Relaxed structures from a DFT study of interstitial Mo in GaAl3P4 (P-43m)

They can include metastable forms and reference structures, such as a clean host or a free molecule. Learned potentials proposed many of the starting structures, and made any amorphous part.

A periodic cell (Al18Ga6MoP24, charge +4, atomic moments summing to 1.7 μB), relaxed in r2SCAN:
49
Lattice="-5.4726 -5.4726 5.4726 -5.4726 5.4726 5.4726 -5.4726 0 -10.9453" pbc="T T T"
P -6.821 -1.359 -9.55
P -6.84 1.363 -6.831
Al -8.369 -2.556 -5.578
Ga -5.465 0.031 -5.47
Al -8.253 2.734 -5.503
P -9.486 -4.126 -4.11
P -12.301 -1.356 -4.1
P -6.837 -1.411 -4.106
P -9.595 1.36 -4.109
P -4.105 1.364 -4.097
Al -10.976 -2.756 -2.76
Al -8.208 0.037 -2.754
Al -2.69 0.047 -2.729
Al -10.958 2.726 -2.744
Al -5.363 -2.547 -2.576
P -9.479 -1.469 -1.475
P -6.854 1.365 -1.366
P -4.007 -1.269 -1.275
P -12.356 1.348 -1.304
P -9.658 4.024 -1.283
Ga -10.823 -0.218 -0.164
Al -8.194 -2.763 0.015
Ga -5.483 0.039 0.033
Al -8.192 2.74 0.02
P -6.854 -1.366 1.337
Mo -12.268 1.34 1.334
P -12.314 -1.357 1.368
P -9.654 1.344 1.383
P -4.103 1.401 1.369
P -6.856 4.125 1.364
Al -5.498 -2.747 2.707
Al -2.728 0.037 2.705
Al -5.496 2.735 2.715
Al -10.915 -2.737 2.778
Al -8.212 -0.054 2.762
Al -13.798 -0.158 2.873
P -4.189 -1.276 4.009
P -12.278 1.35 4.03
P -6.801 -4.082 4.138
P -9.557 -1.397 4.113
P -6.879 1.391 4.071
P -4.12 4.078 4.091
Ga -5.47 5.417 5.436
Al -8.188 -2.739 5.49
Ga -10.884 -0.06 5.48
Ga -5.524 0.032 5.459
Al -8.179 2.727 5.5
P -9.578 1.378 6.835
Al -8.263 -0.048 8.196

A periodic cell (Al18Ga6MoP24, charge +2, atomic moments summing to 1.6 μB), relaxed in r2SCAN:
49
Lattice="-5.4726 -5.4726 5.4726 -5.4726 5.4726 5.4726 -5.4726 0 -10.9453" pbc="T T T"
P -6.826 -1.341 -9.546
P -6.844 1.378 -6.829
Al -8.355 -2.587 -5.61
Ga -5.491 0.014 -5.451
Al -8.245 2.739 -5.488
P -9.519 -4.093 -4.113
P -12.317 -1.353 -4.088
P -6.854 -1.421 -4.093
P -9.594 1.373 -4.095
P -4.116 1.374 -4.089
Al -10.96 -2.744 -2.748
Al -8.214 0.019 -2.739
Al -2.709 0.049 -2.722
Al -10.959 2.743 -2.725
Al -5.464 2.738 -2.692
Al -5.364 -2.586 -2.566
P -9.533 -1.419 -1.419
P -6.868 1.377 -1.353
P -4.043 -1.259 -1.272
P -12.372 1.398 -1.338
P -9.64 4.07 -1.302
Ga -10.888 -0.16 -0.103
Al -8.211 -2.744 0.016
Ga -5.501 0.052 0.047
Al -8.223 2.746 0.026
P -12.342 -1.391 1.398
P -6.88 -1.344 1.364
Mo -12.299 1.374 1.359
P -9.639 1.395 1.409
P -4.116 1.412 1.38
P -6.866 4.124 1.378
Al -5.51 -2.721 2.719
Al -2.736 0.05 2.718
Al -5.496 2.754 2.74
Al -13.752 -0.122 2.847
Al -8.242 -0.007 2.77
P -4.196 -1.258 4.034
P -6.82 -4.073 4.133
P -9.579 -1.376 4.122
P -12.292 1.381 4.078
P -6.885 1.406 4.098
P -4.12 4.097 4.104
Al -8.208 -2.722 5.49
Ga -10.925 -0.024 5.484
Ga -5.534 0.051 5.484
Al -8.195 2.756 5.512
Ga -5.461 5.456 5.457
P -9.589 1.393 6.848
Al -8.252 -0.015 8.217

A periodic cell (Al18Ga6MoP24), relaxed in r2SCAN:
49
Lattice="-5.4726 -5.4726 5.4726 -5.4726 5.4726 5.4726 -5.4726 0 -10.9453" pbc="T T T"
P -6.831 -1.364 -9.569
P -6.841 1.37 -6.837
Al -8.29 -2.669 -5.56
Ga -5.488 -0.012 -5.453
Al -8.217 2.744 -5.474
P -9.548 -4.112 -4.107
P -6.847 -1.408 -4.1
P -9.58 1.367 -4.102
Al -10.944 -2.761 -2.756
Al -8.192 -0.003 -2.757
Al -5.383 -2.669 -2.661
Al -2.715 0.017 -2.744
Al -10.956 2.723 -2.729
P -9.541 -1.407 -1.413
P -12.36 1.387 -1.386
P -6.845 1.37 -1.37
P -4.066 -1.316 -1.327
P -9.614 4.068 -1.326
Ga -10.865 -0.09 -0.091
Al -8.193 -2.762 -0.014
Ga -16.393 -0.011 -0.006
Ga -5.488 0.017 0.017
Al -8.21 2.727 0.014
Mo -12.296 1.338 1.347
P -9.571 -4.104 1.367
P -12.338 -1.385 1.393
P -6.855 -1.375 1.363
P -9.564 1.384 1.399
P -4.104 1.381 1.37
P -6.839 4.103 1.367
Al -10.941 -2.73 2.74
Al -5.481 -2.74 2.716
Al -8.222 -0.008 2.745
Al -2.728 0.016 2.727
Al -5.479 2.734 2.739
Al -13.754 -0.083 2.813
P -6.822 -4.1 4.104
P -9.567 -1.384 4.104
P -4.15 -1.319 4.066
P -12.296 1.362 4.075
P -6.857 1.375 4.107
P -4.107 4.089 4.096
Al -8.203 -2.743 5.468
Ga -10.935 -0.016 5.453
Ga -5.499 0.017 5.487
Al -8.198 2.741 5.49
P -6.847 -1.377 6.845
P -9.579 1.366 6.831
Al -8.227 -0.01 8.212

A periodic cell (Al18Ga6MoP24, charge +6), relaxed in r2SCAN with forces of up to 0.15 eV/Å left:
49
Lattice="-5.4726 -5.4726 5.4726 -5.4726 5.4726 5.4726 -5.4726 0 -10.9453" pbc="T T T"
P -6.873 -1.348 -9.542
P -6.925 1.348 -6.812
Al -8.248 -2.726 -5.694
Ga -5.328 0.184 -5.625
Al -8.268 2.756 -5.47
P -9.549 -4.067 -4.052
P -6.897 -1.396 -4.059
P -9.633 1.392 -4.131
P -4.145 1.355 -4.036
Al -10.967 2.76 -2.766
Al -11.198 -2.724 -2.749
Mo -8.219 -2.717 -2.729
Al -2.726 0.002 -2.704
Al -8.225 0.247 -2.723
Al -5.483 2.757 -2.683
P -6.899 -4.062 -1.394
P -9.549 -1.404 -1.391
P -12.302 1.356 -1.411
P -4.084 -1.325 -1.307
P -6.819 1.394 -1.314
P -9.621 4.056 -1.325
Ga -5.463 0.018 0.033
Al -8.179 2.76 0.026
Al -8.198 -2.725 0.244
Ga -11.108 0.174 0.167
P -12.3 -1.416 1.35
P -6.809 -1.323 1.411
P -9.521 1.349 1.365
P -4.129 1.391 1.373
P -6.864 4.125 1.396
Al -5.488 -2.746 2.749
Al -13.695 -0.207 2.749
Al -2.797 0.01 2.706
Al -5.486 2.724 2.746
Al -8.178 0.01 2.792
Al -10.72 2.75 2.769
P -6.868 -4.062 4.111
P -9.572 -1.355 4.092
P -4.167 -1.323 4.087
P -6.844 1.394 4.12
Ga -5.687 5.299 5.286
Al -8.248 -2.746 5.489
Ga -5.516 0.02 5.461
Al -8.196 2.728 5.48
Ga -10.747 -0.172 5.68
P -6.89 -1.325 6.805
P -9.576 1.414 6.862
Al -8.246 0.003 8.199
P -9.576 -1.354 9.571

A periodic cell (Al18Ga6MoP24, charge +1, atomic moments summing to 0.8 μB), relaxed in r2SCAN:
49
Lattice="-5.4726 -5.4726 5.4726 -5.4726 5.4726 5.4726 -5.4726 0 -10.9453" pbc="T T T"
P -6.85 -1.352 -9.55
P -6.849 1.388 -6.832
Al -8.309 -2.592 -5.541
Al -8.244 2.746 -5.473
Ga -10.934 5.456 -5.462
Ga -5.491 0.026 -5.449
P -9.539 -4.101 -4.098
P -12.324 -1.353 -4.091
P -6.857 -1.363 -4.087
P -9.609 1.384 -4.087
Al -10.956 -2.737 -2.752
Al -8.216 0.034 -2.737
Al -2.713 0.042 -2.723
Al -10.981 2.746 -2.712
Al -5.394 -2.591 -2.645
P -9.542 -1.402 -1.412
P -4.064 -1.286 -1.304
P -12.368 1.392 -1.335
P -6.861 1.388 -1.35
P -9.639 4.076 -1.301
Ga -10.885 -0.141 -0.074
Al -8.196 -2.74 -0.002
Ga -5.496 0.039 0.034
Al -8.222 2.752 0.034
P -9.573 -4.089 1.378
P -12.35 -1.389 1.402
P -6.862 -1.358 1.367
Mo -12.308 1.368 1.363
P -9.613 1.393 1.399
P -4.117 1.404 1.378
P -6.854 4.124 1.381
Al -5.494 -2.726 2.727
Al -8.241 -0.008 2.747
Al -2.743 0.042 2.73
Al -5.495 2.748 2.745
Al -10.94 -2.726 2.763
Al -13.764 -0.119 2.827
P -6.818 -4.082 4.131
P -9.573 -1.376 4.116
P -4.17 -1.289 4.065
P -12.299 1.374 4.065
P -6.884 1.393 4.1
P -4.123 4.1 4.108
Al -8.207 -2.727 5.486
Ga -10.937 -0.019 5.467
Ga -5.522 0.041 5.485
Al -8.21 2.75 5.502
P -9.589 1.379 6.846
Al -8.239 -0.009 8.228

A periodic cell (Al18Ga6MoP24, charge +3, atomic moments summing to 2.4 μB), relaxed in r2SCAN:
49
Lattice="-5.4726 -5.4726 5.4726 -5.4726 5.4726 5.4726 -5.4726 0 -10.9453" pbc="T T T"
P -6.822 -1.357 -9.547
P -6.842 1.365 -6.822
Al -8.371 -2.594 -5.611
Ga -5.475 0.014 -5.459
Al -8.246 2.742 -5.497
P -9.515 -4.126 -4.113
P -12.304 -1.363 -4.098
P -6.843 -1.434 -4.103
P -9.581 1.36 -4.108
P -4.104 1.363 -4.101
Al -10.968 -2.762 -2.754
Al -8.204 0.017 -2.754
Al -2.692 0.038 -2.733
Al -10.953 2.718 -2.745
Al -5.323 -2.594 -2.586
P -9.499 -1.458 -1.459
P -6.846 1.367 -1.382
P -4.02 -1.272 -1.282
P -12.355 1.362 -1.328
P -9.656 4.02 -1.283
Ga -10.808 -0.164 -0.155
Al -8.196 -2.762 0.005
Ga -5.481 0.04 0.029
Al -8.188 2.724 0.012
P -6.86 -1.362 1.339
P -12.323 -1.338 1.376
Mo -12.298 1.352 1.353
P -9.622 1.359 1.385
P -4.106 1.399 1.368
P -6.851 4.115 1.361
Al -5.499 -2.741 2.703
Al -2.731 0.041 2.71
Al -5.49 2.732 2.724
Al -10.916 -2.731 2.765
Al -8.214 -0.038 2.764
Al -13.815 -0.141 2.882
P -4.191 -1.274 4.017
P -12.282 1.349 4.046
P -6.804 -4.089 4.124
P -9.551 -1.397 4.111
P -6.876 1.388 4.086
P -4.12 4.079 4.088
Ga -5.463 5.424 5.437
Al -8.19 -2.745 5.484
Ga -10.889 -0.054 5.472
Ga -5.522 0.036 5.469
Al -8.182 2.737 5.503
P -9.578 1.375 6.835
Al -8.257 -0.041 8.201

A periodic cell (Al18Ga6MoP24, charge +5, atomic moments summing to 0.8 μB), relaxed in r2SCAN with forces of up to 0.10 eV/Å left:
49
Lattice="-5.4726 -5.4726 5.4726 -5.4726 5.4726 5.4726 -5.4726 0 -10.9453" pbc="T T T"
P -6.857 -1.364 -9.554
P -6.909 1.348 -6.826
Al -8.233 -2.74 -5.666
Ga -5.345 0.151 -5.618
Al -8.257 2.741 -5.48
P -9.568 -4.085 -4.08
P -6.854 -1.389 -4.088
P -4.124 1.345 -4.056
P -9.618 1.374 -4.135
Al -11.147 -2.735 -2.754
Al -10.958 2.741 -2.77
Mo -8.199 -2.729 -2.734
Al -2.713 -0.011 -2.713
Al -8.207 0.211 -2.732
P -6.871 -4.095 -1.393
P -9.559 -1.392 -1.382
P -12.3 1.345 -1.416
P -4.072 -1.348 -1.328
P -6.801 1.38 -1.334
P -9.606 4.049 -1.341
Ga -5.45 -0.003 0.018
Al -8.167 2.743 0.009
Ga -11.072 0.136 0.126
Al -8.201 -2.721 0.202
P -12.293 -1.423 1.342
P -6.8 -1.347 1.395
P -9.513 1.343 1.351
P -4.114 1.373 1.363
P -6.851 4.108 1.383
Al -5.473 -2.754 2.737
Al -13.69 -0.197 2.73
Al -2.779 -0.003 2.705
Al -5.475 2.711 2.733
Al -10.74 2.75 2.737
Al -10.937 -2.729 2.769
Al -8.167 -0.001 2.768
P -6.852 -4.074 4.103
P -9.559 -1.365 4.08
P -4.143 -1.347 4.081
P -6.835 1.377 4.109
Ga -5.638 5.322 5.313
Ga -5.5 -0.002 5.449
Al -8.235 -2.752 5.481
Al -8.184 2.72 5.47
Ga -10.78 -0.15 5.627
P -6.874 -1.345 6.803
P -9.57 1.396 6.844
Al -8.235 -0.013 8.186
P -9.571 -1.369 9.559

A periodic cell (Al36Ga12MoP48, charge +2, atomic moments summing to 1.6 μB), relaxed in r2SCAN:
97
Lattice="5.4726 10.9453 5.4726 5.4726 5.4726 -10.9453 -5.4726 10.9453 -5.4726" pbc="T T T"
Al 2.738 21.857 -13.668
Al 2.673 16.276 -13.568
P 4.084 12.324 -12.311
P 1.305 14.994 -12.241
Ga 5.442 10.98 -10.921
Al 2.736 13.659 -10.906
Ga -0.018 16.431 -10.906
Al 2.733 19.168 -10.948
Ga 5.456 21.924 -10.901
P 4.124 9.551 -9.584
P 1.357 12.295 -9.556
P -1.381 15.038 -9.567
P 4.114 15.042 -9.576
P 1.385 17.79 -9.577
P 4.11 20.509 -9.573
P 6.855 23.27 -9.555
Al 5.504 8.212 -8.198
Al 2.781 10.955 -8.234
Al 0.009 13.698 -8.202
Al 5.483 13.674 -8.197
Al 2.757 16.421 -8.213
Al 5.478 19.143 -8.203
Al 0.009 19.154 -8.204
Al 2.73 21.873 -8.21
Al 8.209 21.875 -8.201
Al 5.448 24.602 -8.209
P 4.126 6.824 -6.861
P 1.451 9.499 -6.917
P 1.381 15.049 -6.853
P 6.84 9.577 -6.83
P -1.383 12.332 -6.81
P 4.098 12.313 -6.827
P 6.848 15.039 -6.842
P 4.106 17.785 -6.839
P 1.368 20.514 -6.838
P 6.845 20.513 -6.838
P 4.093 23.24 -6.842
Ga 0.097 10.762 -5.602
Al -2.859 13.815 -5.615
Al 2.786 8.177 -5.461
Ga 5.473 10.952 -5.457
Al 2.73 13.696 -5.48
Al 8.214 13.674 -5.478
Ga 0.018 16.396 -5.493
Ga 5.472 16.402 -5.483
Al 2.731 19.143 -5.475
Al 8.21 19.138 -5.477
Ga 5.471 21.879 -5.476
Al 2.734 24.613 -5.476
P 1.366 6.855 -4.117
P -1.378 9.555 -4.09
P 4.099 9.582 -4.096
P -4.022 12.314 -4.112
Mo -1.328 12.293 -4.123
P 1.314 12.332 -4.086
P 6.851 12.313 -4.102
P -1.357 14.971 -4.111
P 4.105 15.035 -4.103
P 9.593 15.048 -4.11
P 1.364 17.768 -4.108
P 6.85 17.763 -4.116
P 4.101 20.517 -4.104
Al 2.748 5.5 -2.762
Al 2.772 16.439 -2.753
Al 5.464 19.117 -2.78
Al 0.019 8.194 -2.707
Al 2.724 10.927 -2.717
Al 5.479 13.671 -2.735
Al 8.213 16.4 -2.742
Al -0.008 19.132 -2.75
Al 2.729 21.863 -2.731
Al 0.109 13.814 -2.567
P 1.284 4.188 -1.444
P 4.112 6.83 -1.369
P 1.382 9.553 -1.356
P -1.356 12.316 -1.404
P 4.1 12.306 -1.376
P 6.846 15.041 -1.37
P -1.37 17.772 -1.378
P 4.12 17.794 -1.367
P 1.367 20.499 -1.381
P 1.453 15.133 -1.279
Al 2.755 8.186 0.016
Ga 0.025 10.912 0.003
Ga 5.475 10.932 0
Al 2.768 13.654 0.03
Ga 5.481 16.407 -0.005
Al 2.722 19.137 -0.021
Ga 0.02 21.864 -0.019
P 1.383 6.824 1.383
P 4.107 9.569 1.369
P 1.37 12.303 1.37
P 6.852 12.303 1.375
P 4.11 15.051 1.372
Al 2.742 10.928 2.741
Al 5.453 13.654 2.711
P 4.115 12.304 4.108

A periodic cell (Al36Ga12MoP48), relaxed in r2SCAN:
97
Lattice="5.4726 10.9453 5.4726 5.4726 5.4726 -10.9453 -5.4726 10.9453 -5.4726" pbc="T T T"
Al 2.656 16.323 -13.603
P 4.097 12.32 -12.317
P 1.315 15.006 -12.262
Al 2.74 19.141 -10.977
Ga 5.456 10.962 -10.935
Al 2.741 13.667 -10.927
Ga -0.019 16.423 -10.921
Ga 5.459 21.905 -10.927
P 4.114 9.561 -9.577
P 1.366 12.307 -9.569
P -1.375 15.036 -9.569
P 4.114 15.046 -9.581
P 1.378 17.791 -9.58
P 4.096 20.508 -9.586
P 6.843 23.264 -9.572
Al 5.505 8.196 -8.212
Al -2.738 10.94 -8.197
Al 2.762 10.952 -8.225
Al 0.001 13.679 -8.192
Al 5.484 13.677 -8.211
Al 2.743 16.413 -8.219
Al 0.003 19.146 -8.207
Al 5.473 19.149 -8.217
Al 2.73 21.873 -8.215
Al 8.206 21.887 -8.207
Al 5.453 24.608 -8.214
P 4.11 6.835 -6.854
P 1.417 9.525 -6.887
P -1.391 12.335 -6.851
P 1.38 15.049 -6.855
P 4.102 17.787 -6.85
P 6.841 9.573 -6.842
P 4.103 12.322 -6.843
P 6.845 15.046 -6.841
P 1.368 20.515 -6.841
P 6.841 20.515 -6.844
P 4.091 23.245 -6.845
Ga 0.102 10.847 -5.568
Al -2.809 13.754 -5.56
Ga 0.004 5.475 -5.477
Al -2.742 8.223 -5.468
Al 2.764 8.185 -5.458
Ga -5.446 10.939 -5.473
Ga 5.472 10.943 -5.477
Al 2.723 13.683 -5.475
Al 8.211 13.672 -5.477
Ga 0.005 16.384 -5.476
Ga 5.471 16.413 -5.48
Al 2.734 19.145 -5.475
Al 8.213 19.148 -5.478
Ga 5.472 21.884 -5.473
Al 2.732 24.618 -5.473
P 1.367 6.848 -4.101
P -1.396 9.572 -4.08
P 4.108 9.577 -4.1
P -4.063 12.309 -4.105
Mo -1.342 12.284 -4.134
P 1.379 12.341 -4.081
P 6.842 12.309 -4.106
P -1.365 15.006 -4.109
P 4.106 15.044 -4.111
P 9.58 15.046 -4.113
P 1.368 17.776 -4.111
P 6.847 17.777 -4.112
P 4.098 20.519 -4.106
Al 5.459 19.13 -2.76
Al 2.741 5.478 -2.745
Al -0.004 8.224 -2.732
Al 2.726 10.943 -2.736
Al 5.473 13.676 -2.739
Al 0.088 13.754 -2.662
Al -2.728 16.379 -2.743
Al 2.752 16.425 -2.746
Al 8.212 16.406 -2.74
Al 0.002 19.141 -2.742
P 1.314 4.144 -1.411
P 4.109 6.83 -1.368
P 1.376 9.571 -1.371
P -1.37 12.311 -1.414
P 4.105 12.309 -1.374
P 6.841 15.045 -1.371
P -1.376 17.779 -1.382
P 4.1 17.795 -1.366
P 1.367 20.511 -1.378
P 1.411 15.092 -1.319
Al 2.739 8.199 -0.004
Ga -0.001 10.942 -0.026
Ga 5.471 10.937 -0.001
Al 2.752 13.666 0.014
P 1.382 6.832 1.373
P 4.105 9.564 1.366
P 1.368 12.305 1.366
P 6.842 12.304 1.368
P 4.104 15.054 1.366
Al 2.739 10.933 2.732
Al 5.456 13.664 2.719
P 4.104 12.304 4.103

A periodic cell (Al36Ga12MoP48, charge +1, atomic moments summing to 0.8 μB), relaxed in r2SCAN with forces of up to 0.10 eV/Å left:
97
Lattice="5.4726 10.9453 5.4726 5.4726 5.4726 -10.9453 -5.4726 10.9453 -5.4726" pbc="T T T"
Al 2.731 21.872 -13.675
Al 2.655 16.271 -13.601
P 4.089 12.315 -12.316
P 1.304 14.993 -12.25
Al 2.739 19.158 -10.979
Ga 5.45 10.967 -10.93
Al 2.736 13.659 -10.916
Ga -0.019 16.432 -10.918
Ga 5.455 21.913 -10.919
P 4.111 9.565 -9.574
P 1.353 12.307 -9.558
P -1.373 15.039 -9.57
P 4.104 15.045 -9.577
P 1.383 17.797 -9.588
P 6.832 17.775 -9.583
P 4.096 20.508 -9.588
P 6.846 23.261 -9.564
Al 5.506 8.213 -8.213
Al 2.761 10.96 -8.223
Al -0.003 13.694 -8.186
Al 5.479 13.682 -8.204
Al 2.746 16.425 -8.218
Al 5.471 19.149 -8.216
Al 0.008 19.153 -8.208
Al 2.731 21.876 -8.214
Al 8.204 21.874 -8.205
Al 5.446 24.599 -8.213
P 4.118 6.834 -6.864
P 1.43 9.506 -6.901
P 1.378 15.057 -6.856
P 6.835 9.583 -6.839
P -1.386 12.322 -6.814
P 4.09 12.329 -6.833
P 6.841 15.045 -6.838
P 4.103 17.789 -6.847
P 1.37 20.517 -6.843
P 6.838 20.51 -6.84
P 4.091 23.242 -6.84
Ga 0.096 10.779 -5.571
Al -2.816 13.813 -5.555
Al 2.774 8.177 -5.46
Ga 5.469 10.956 -5.471
Al 2.715 13.7 -5.47
Al 8.207 13.673 -5.476
Ga 0.018 16.407 -5.489
Ga 5.47 16.413 -5.479
Al 2.734 19.148 -5.476
Al 8.212 19.146 -5.475
Ga 5.471 21.881 -5.472
Al 2.733 24.616 -5.472
P 1.369 6.843 -4.107
P -1.388 9.552 -4.088
P 4.109 9.577 -4.106
P -4.041 12.306 -4.107
Mo -1.339 12.293 -4.131
P 1.34 12.326 -4.087
P 6.843 12.311 -4.102
P -1.361 15.031 -4.109
P 4.102 15.044 -4.109
P 9.581 15.041 -4.11
P 1.368 17.781 -4.109
P 6.851 17.771 -4.113
P 4.102 20.515 -4.103
Al 2.747 5.483 -2.751
Al 2.758 16.433 -2.75
Al 5.46 19.118 -2.769
Al 0.008 8.201 -2.722
Al 2.725 10.924 -2.736
Al 5.472 13.676 -2.74
Al 0.089 13.817 -2.65
Al 8.211 16.401 -2.741
Al -0.003 19.142 -2.744
Al 2.734 21.867 -2.726
P 1.305 4.157 -1.422
P 4.107 6.835 -1.371
P 1.373 9.561 -1.372
P -1.365 12.308 -1.436
P 4.099 12.307 -1.381
P 6.843 15.04 -1.37
P -1.375 17.783 -1.379
P 4.107 17.79 -1.365
P 1.368 20.504 -1.376
P 1.426 15.108 -1.304
Al 2.742 8.199 0.002
Ga 0 10.92 -0.021
Ga 5.471 10.933 -0.003
Al 2.754 13.657 0.018
Ga 5.478 16.409 -0.005
Al 2.721 19.145 -0.009
Ga 0.021 21.865 -0.003
P 1.375 6.835 1.374
P 4.104 9.565 1.366
P 6.848 12.303 1.373
P 4.105 15.047 1.366
Al 2.735 10.928 2.733
Al 5.454 13.657 2.718
P 4.108 12.301 4.109

A periodic cell (Al36Ga12MoP48, charge +3, atomic moments summing to 2.4 μB), relaxed in r2SCAN:
97
Lattice="5.4726 10.9453 5.4726 5.4726 5.4726 -10.9453 -5.4726 10.9453 -5.4726" pbc="T T T"
Al 2.587 16.266 -13.528
P 4.081 12.332 -12.326
P 1.272 14.955 -12.214
Al 2.718 19.17 -10.952
Ga 5.439 10.985 -10.932
Al 2.741 13.645 -10.895
Ga -0.034 16.425 -10.893
Ga 5.451 21.926 -10.906
P 4.124 9.55 -9.598
P 1.354 12.282 -9.554
P -1.394 15.028 -9.559
P 4.112 15.047 -9.584
P 1.383 17.783 -9.582
P 4.111 20.502 -9.586
P 6.853 23.273 -9.557
Al 5.488 8.22 -8.191
Al 2.79 10.95 -8.242
Al 8.191 10.922 -8.191
Al 0.02 13.697 -8.207
Al 5.482 13.677 -8.202
Al 2.76 16.426 -8.215
Al 0.011 19.15 -8.203
Al 5.474 19.142 -8.205
Al 2.723 21.861 -8.218
Al 8.204 21.873 -8.205
Al 5.427 24.586 -8.217
P 4.125 6.814 -6.862
P 1.468 9.473 -6.936
P 1.383 15.048 -6.856
P 6.83 9.58 -6.831
P -1.377 12.313 -6.794
P 4.099 12.311 -6.833
P 6.844 15.038 -6.846
P 4.104 17.785 -6.838
P 1.366 20.509 -6.838
P 6.84 20.514 -6.843
P 4.08 23.23 -6.847
Ga 0.162 10.777 -5.631
Al -2.884 13.821 -5.611
Al 2.793 8.167 -5.458
Ga 5.472 10.959 -5.451
Al 2.744 13.704 -5.49
Al 8.207 13.672 -5.483
Ga 0.036 16.408 -5.501
Ga 5.469 16.399 -5.487
Al 2.73 19.144 -5.476
Al 8.199 19.138 -5.481
Ga 5.465 21.877 -5.484
P 1.358 6.857 -4.121
P -1.378 9.618 -4.095
P 4.103 9.577 -4.099
P -4.035 12.297 -4.105
Mo -1.348 12.286 -4.119
P 1.324 12.315 -4.097
P 6.852 12.313 -4.101
P -1.36 14.972 -4.11
P 4.102 15.038 -4.097
P 9.583 15.045 -4.11
P 1.367 17.769 -4.101
P 6.844 17.76 -4.12
P 4.099 20.522 -4.102
Al 2.741 5.502 -2.762
Al -0.016 19.131 -2.754
Al 5.455 19.109 -2.788
Al 0.025 8.205 -2.71
Al 2.744 10.916 -2.708
Al 5.48 13.672 -2.737
Al 2.774 16.444 -2.746
Al 8.203 16.399 -2.745
Al 2.71 21.857 -2.743
Al 0.144 13.823 -2.585
P 1.274 4.182 -1.453
P 4.109 6.823 -1.368
P 1.388 9.553 -1.357
P -1.367 12.3 -1.436
P 4.104 12.308 -1.376
P 6.843 15.042 -1.37
P -1.374 17.769 -1.383
P 4.119 17.805 -1.355
P 1.358 20.5 -1.385
P 1.456 15.133 -1.274
Al 2.758 8.183 0.018
Ga 0.037 10.909 0.004
Ga 5.474 10.927 -0.003
Al 2.771 13.65 0.031
Al 8.201 13.664 -0.01
Ga 5.477 16.403 -0.006
Al 2.708 19.148 -0.022
Ga -0.005 21.852 -0.032
P 1.377 6.824 1.374
P 4.104 9.57 1.366
P 1.367 12.306 1.367
P 6.847 12.304 1.371
P 4.105 15.052 1.369
Al 2.736 10.924 2.737
Al 5.441 13.647 2.702
P 4.105 12.306 4.106

A periodic cell (Al18Ga6MoP24, charge +3, net moment 3 μB), relaxed in HSE06:
49
Lattice="-5.4726 -5.4726 5.4726 -5.4726 5.4726 5.4726 -5.4726 0 -10.9453" pbc="T T T"
P -6.816 -1.361 -9.546
P -6.84 1.369 -6.819
Al -8.381 -2.584 -5.624
Ga -5.481 0.011 -5.453
Al -8.239 2.749 -5.491
P -9.498 -4.126 -4.112
P -6.844 -1.452 -4.102
P -12.302 -1.363 -4.094
P -9.577 1.365 -4.105
P -4.108 1.367 -4.102
Al -10.964 -2.769 -2.761
Al -8.196 0.015 -2.762
Al -2.69 0.043 -2.738
Al -10.96 2.709 -2.739
Al -5.31 -2.584 -2.577
P -9.486 -1.469 -1.472
P -6.847 1.369 -1.387
P -4.008 -1.262 -1.27
P -12.357 1.359 -1.311
P -9.665 4.007 -1.271
Ga -10.798 -0.171 -0.164
Al -8.191 -2.772 -0.001
Ga -5.485 0.045 0.034
Al -8.191 2.714 0.018
P -6.867 -1.365 1.337
P -12.324 -1.319 1.377
Mo -12.302 1.356 1.355
P -9.638 1.357 1.384
P -4.103 1.401 1.371
P -6.855 4.114 1.357
Al -5.505 -2.744 2.698
Al -2.724 0.044 2.707
Al -5.493 2.734 2.722
Al -10.922 -2.723 2.758
Al -8.222 -0.037 2.758
Al -13.824 -0.152 2.893
P -4.202 -1.263 4.004
P -12.279 1.348 4.028
P -6.804 -4.09 4.126
P -9.554 -1.397 4.11
P -6.88 1.387 4.079
P -4.118 4.077 4.089
Ga -5.458 5.427 5.44
Al -8.188 -2.742 5.485
Ga -10.894 -0.049 5.47
Ga -5.525 0.043 5.471
Al -8.176 2.733 5.508
P -9.576 1.372 6.838
Al -8.252 -0.039 8.207

A periodic cell (Al18Ga6MoP24, charge +2, net moment 2 μB), relaxed in HSE06:
49
Lattice="-5.4726 -5.4726 5.4726 -5.4726 5.4726 5.4726 -5.4726 0 -10.9453" pbc="T T T"
P -6.822 -1.345 -9.547
P -6.843 1.379 -6.824
Al -8.37 -2.576 -5.617
Al -8.241 2.745 -5.483
Ga -5.499 0.008 -5.443
P -9.507 -4.09 -4.112
P -12.317 -1.352 -4.084
P -6.855 -1.441 -4.093
P -9.591 1.376 -4.093
P -4.121 1.376 -4.09
Al -10.958 -2.752 -2.753
Al -8.203 0.015 -2.75
Al -2.706 0.054 -2.727
Al -10.965 2.735 -2.719
Al -5.47 2.745 -2.699
Al -5.355 -2.578 -2.555
P -9.518 -1.431 -1.436
P -6.869 1.38 -1.359
P -4.031 -1.249 -1.263
P -12.369 1.397 -1.314
P -9.647 4.061 -1.293
Ga -10.873 -0.167 -0.114
Al -8.207 -2.752 0.012
Ga -16.398 -0.013 -0.009
Al -8.226 2.737 0.03
Ga -5.505 0.056 0.051
P -12.34 -1.37 1.393
P -6.886 -1.346 1.364
Mo -12.304 1.372 1.365
P -9.659 1.396 1.405
P -4.115 1.416 1.383
P -6.867 4.121 1.374
Al -5.515 -2.725 2.714
Al -2.73 0.053 2.713
Al -5.5 2.754 2.741
Al -8.253 -0.003 2.761
Al -13.76 -0.123 2.856
P -4.206 -1.248 4.02
P -6.818 -4.076 4.136
P -9.579 -1.376 4.119
P -12.29 1.382 4.068
P -6.892 1.401 4.094
P -4.118 4.097 4.104
Al -8.206 -2.72 5.49
Ga -10.927 -0.022 5.481
Ga -5.536 0.055 5.486
Al -8.193 2.751 5.518
P -9.588 1.385 6.853
Al -8.243 -0.01 8.227
